At the ωB97X-D3(BJ) level, gaseous ZrCl3(OSiH3)⁺ (doublet, cation of: trichloro(siloxo)zirconium) shows a vibrational zero-point energy of 0.909 eV.

According to ωB97X-D3(BJ), gaseous Ni(CO)(CNMe) (name: carbonyl(methyl isocyanide)nickel) has a vibrational zero-point energy of 1.502 eV.

According to ωB97X-D3(BJ), gaseous Te(SiH3)⁻ (singlet, anion of: (silyl)tellurium) has a vibrational zero-point energy of 0.670 eV, a minimum harmonic frequency ω_min of 391 cm^-1 and a maximum harmonic wavenumber ν̃_max of 2134 cm^-1.

According to ωB97X-D3(BJ), gaseous Rh(C2H4)⁻ (singlet, anion of: (ethylene)rhodium) has a vibrational zero-point energy of 1.414 eV, a minimum harmonic frequency ω_min of 480 cm^-1 and a maximum harmonic wavenumber ν̃_max of 3136 cm^-1.

According to ωB97X-D3(BJ), gaseous BMe3(NCMe)⁻ (doublet, anion of: (acetonitrile)trimethylboron) has a vibrational zero-point energy of 4.345 eV.

According to ωB97X-D3(BJ), gaseous ZrCl2(OEt) (name: dichloro(ethoxo)zirconium) has a vibrational zero-point energy of 1.977 eV.

At the ωB97X-D3(BJ) level, gaseous GaMe(vinyl)⁺ (singlet, cation of: methyl(vinyl)gallium) shows a vibrational zero-point energy of 2.138 eV.

At the ωB97X-D3(BJ) level, gaseous MoCp2Br2⁺ (doublet, cation of: dibromobis(cyclopentadienyl)molybdenum) shows a vibrational zero-point energy of 4.790 eV.

At the ωB97X-D3(BJ) level, gaseous RuMe2⁺ (quartet, cation of: dimethylruthenium) shows a vibrational zero-point energy of 1.908 eV.

At the ωB97X-D3(BJ) level, gaseous SiCl2(OH)2⁺ (doublet, cation of: dichlorodihydroxysilane) shows a vibrational zero-point energy of 0.866 eV, a minimum harmonic frequency ω_min of 121 cm^-1 and a maximum harmonic wavenumber ν̃_max of 3891 cm^-1.

At the ωB97X-D3(BJ) level, gaseous GeH(CF3)⁺ (doublet, cation of: hydrido(trifluoromethyl)germanium) shows a vibrational zero-point energy of 0.539 eV, a minimum harmonic frequency ω_min of 116 cm^-1 and a maximum harmonic wavenumber ν̃_max of 2090 cm^-1.

According to ωB97X-D3(BJ), gaseous Ti(SH)3 (name: tris(sulfanyl)titanium) has a vibrational zero-point energy of 0.710 eV, a minimum harmonic frequency ω_min of 71 cm^-1 and a maximum harmonic wavenumber ν̃_max of 2726 cm^-1.

At the ωB97X-D3(BJ) level, gaseous Zn(allyl)⁺ (singlet, cation of: (allyl)zinc) shows a vibrational zero-point energy of 1.914 eV.

At the ωB97X-D3(BJ) level, gaseous LaCl2(NCO)⁺ (doublet, cation of: dichloro(isocyanato)lanthanum) shows a vibrational zero-point energy of 0.388 eV, a minimum harmonic frequency ω_min of 39 cm^-1 and a maximum harmonic wavenumber ν̃_max of 2215 cm^-1.

At the ωB97X-D3(BJ) level, gaseous IrCp(CO)(PF3)⁺ (doublet, cation of: carbonyl(cyclopentadienyl)(trifluorophosphine)iridium) shows a vibrational zero-point energy of 2.878 eV.

At the ωB97X-D3(BJ) level, gaseous Si(NCO) (name: (isocyanato)silicon) shows a vibrational zero-point energy of 0.364 eV, a minimum harmonic frequency ω_min of 84 cm^-1 and a maximum harmonic wavenumber ν̃_max of 2372 cm^-1.

At the ωB97X-D3(BJ) level, gaseous TaCl4⁺ (singlet, cation of: tantalum tetrachloride) shows a vibrational zero-point energy of 0.157 eV, a minimum harmonic frequency ω_min of 122 cm^-1 and a maximum harmonic wavenumber ν̃_max of 483 cm^-1.

At the ωB97X-D3(BJ) level, gaseous Ta(NMe2)5⁻ (doublet, anion of: pentakis(dimethylamido)tantalum (PDMAT)) (remark: the ion is at best metastable) shows a vibrational zero-point energy of 11.096 eV.

At the ωB97X-D3(BJ) level, gaseous CrF2⁻ (sextet, anion of: chromium difluoride) shows a vibrational zero-point energy of 0.072 eV.

According to ωB97X-D3(BJ), gaseous Hf(NMe2)3(OH) (name: tris(dimethylamido)(hydroxo)hafnium) has a vibrational zero-point energy of 6.997 eV.

According to ωB97X-D3(BJ), gaseous SnMe(OH)2⁺ (singlet, cation of: dihydroxo(methyl)tin) has a vibrational zero-point energy of 1.732 eV.

At the ωB97X-D3(BJ) level, gaseous FCO⁺ (singlet, cation of: fluoroformyl radical) shows a vibrational zero-point energy of 0.308 eV.

At the ωB97X-D3(BJ) level, gaseous SiMe2(NEtMe)⁻ (singlet, anion of: (ethylmethylamido)dimethylsilicon) shows a vibrational zero-point energy of 4.970 eV.

At the ωB97X-D3(BJ) level, gaseous Cu(OH)(dmap) (name: (1-dimethylamino-2-propoxo)(hydroxo)copper) shows a vibrational zero-point energy of 5.091 eV.